Simulation summary

When Nb1 Pd1 W1 (P4/nmm) is calculated with r²SCAN, the reflectivity (450 nm) is 58 %, the reflectivity (550 nm) is 60 %, the reflectivity (633 nm) is 59 % and the reflectivity (650 nm) is 58 %. When Os1 P1 Zr1 (Pnma) is calculated with r²SCAN, the reflectivity (450 nm) is 49 %, the reflectivity (550 nm) is 51 %, the reflectivity (633 nm) is 53 % and the reflectivity (650 nm) is 54 %. When Bi2 Ru1 Sc3 Zr3 (P-62m) is calculated with r²SCAN, the reflectivity (450 nm) is 46 %, the reflectivity (550 nm) is 47 %, the reflectivity (633 nm) is 50 % and the reflectivity (650 nm) is 51 %. We ran r²SCAN on Rh4 Si1 Sn3 (Pm) and found that its reflectivity (450 nm) is 48 %, its reflectivity (550 nm) is 53 %, its reflectivity (633 nm) is 54 % and its reflectivity (650 nm) is 55 %.